{"compound": "the fourth transition state in the aqueous cleavage of the Si-N bond of Si(NH2)F2-NHSiH3 (a cluster model of silicon nitride) by water", "system": "3 further explicit waters, in pure water, associative path; at this point: Si-O forms", "method": "ωB97M-V/SMD//B3LYP-D4", "Wiberg bond index of the Si–N bond to the leaving group": 0.70, "net atomic charge of the silicon centre from intrinsic atomic orbitals [e]": 1.89, "intrinsic atomic orbital (IAO) charge of the departing nitrogen [e]": -1.21, "Wiberg bond index of the forming Si–O bond": 0.17}
{"compound": "α-AlF3(01-12) at its fivefold site", "system": "reaction Al(CH3)* + F* + Al(CH3)3(g) → Al(CH3)2* + AlF(CH3)2(g) at a top Al atom (originally bonded to 5 F), 1.92 nm² cell", "method": "RPBE//r²SCAN+rVV10", "remark": "not checked against measurements; a state may be metastable", "reaction energy of the ligand's uptake [eV]": 0.87}
{"compound": "wurtzite ZnO", "space_group": "P63mc", "system": "Li on Zn's site next to interstitial H, charge 0", "method": "r²SCAN", "⟨q_Bader⟩ over 4 O atoms at 2.0 Å from the defect centre [e]": -1.31, "⟨q_Bader⟩ over 6 Zn atoms at 3.2 Å from the defect centre [e]": 1.28, "QTAIM charge of a single O atom 3.3 Å away from the defect centre [e]": -1.30, "⟨q_Bader⟩ over 3 Zn atoms at 3.4 Å from the defect centre [e]": 1.26}
{"compound": "Mg-doped rutile TiO2 with 1 Mg replacing Ti and 1 O vacancy per 8 formula units", "system": "most energetically favorable configuration examined, (101) film epitaxially constrained to the MoO2 lattice, symmetry P1, ideal rutile parent-cell axes", "method": "DFT-LDA", "remark": "not checked against measurements; for one orientation of the dopants", "unit cell parameter a [Å]": 4.578, "b lattice parameter [Å]": 4.815, "cell parameter along the c axis [Å]": 2.920, "volume per formula unit [Å³]": 32.12, "maximum angular distortion of the unit cell from 90° [deg]": 2.7}